Simulation summary

According to DFT-HSE06, the CuBSeS(110) surface (I212121, #24) (Se termination above CuB, from the bulk band edges) has an electron affinity of 3.10 eV.

At the DFT-HSE06 level, the KNd2CuS4(001) surface (Cmcm, #63) (a half-occupied layer of KCuS termination above S, from the bulk band edges) (remark: 4f levels left out) shows an electron affinity of 3.67 eV.

At the DFT-HSE06 level, the Sc2(SO4)3(01-12) surface (R-3c, #167) (O termination above SO2, from the bulk band edges) shows an electron affinity of 3.05 eV.

At the r2SCAN+rVV10 level, the (10-1) surface of LiBa2GaS4 (P21/m) (ending in Li over Ba, from the bulk band edges) shows an electron affinity of 1.81 eV.

At the DFT-HSE06 level, the (001) surface of Ba3Cr2O8 (C2) (ending in Ba over 3 O, from the bulk band edges) shows an electron affinity of 1.28 eV.

At the r2SCAN+rVV10 level, the BaLa2Te4(001) surface (Cmcm, #63) (Te termination above La, from the bulk band edges) shows an electron affinity of 4.14 eV.

According to DFT-r2SCAN, the orthorhombic SrPbO3(010) surface (a half-occupied layer of O termination above Pb, from the bulk band edges) has an electron affinity of 4.78 eV.

According to DFT-HSE06, the C20H26O16Zn2(1-10) surface (P-1, #2) (O (out of ZnC3HO2) termination above H, C, O, ZnC3HO (out of ZnC3HO2) and CO, from the bulk band edges) has an electron affinity of 2.84 eV.

At the DFT-HSE06 level, the SrLaBi2S6(011) surface (P21/c, #14) (S termination above S and Bi, from the bulk band edges) shows an electron affinity of 4.01 eV.

At the DFT-HSE06 level, the (100) surface of La2MgZnS5 (Cmc21) (ending in La2MgZnS5 over La2MgZnS5, from the bulk band edges) shows an electron affinity of 3.41 eV.

At the DFT-HSE06 level, the Al2WO6(0001) surface (P-31m, #162) (a half-occupied layer of Al termination above 3 O, from the bulk band edges) shows an electron affinity of 5.93 eV.

According to r2SCAN+rVV10, the AgAlTeS(110) surface (Cc, #9) (Ag termination above Te, from the bulk band edges) has an electron affinity of 3.61 eV.